DFT results

RuO4 adsorbed on Ru-precovered (22.3 nm⁻²) Al-terminated RuAl(100), simulation cell of 1.07 nm² in the surface plane; rev-vdW-DF2 (remark: this method missed its lab check on clean surfaces; the program warned about an electronic state; it may split as it lands; the layer is metastable); adsorption energy, with more negative values meaning stronger binding: -8.45 eV
BiMe3 adsorbed on bare Cu(111), undissociated, 1.14 molecules/nm²; vdW-DF2 (remark: the same calculation in r2SCAN+rVV10 missed its lab check); Ead (negative values indicate attraction to the surface): -0.56 eV
Ni(CO)4_ad on the NiAl(110) facet terminated by both Al and Ni and already bearing CO at a surface density of 6.4 nm⁻², simulation cell of 0.94 nm² in the surface plane; r2SCAN+rVV10//rev-vdW-DF2 (remark: the same calculation in rev-vdW-DF2 missed its lab check on clean surfaces); adsorption energy, with more negative values meaning stronger binding: -0.42 eV
PtO adsorbed on Pt(111); rev-vdW-DF2 (remark: this method missed its lab check); adsorption energy, with more negative values meaning stronger binding: -4.07 eV; energy of formation from Pt(s), H2O(g) and H2(g): 2.19 eV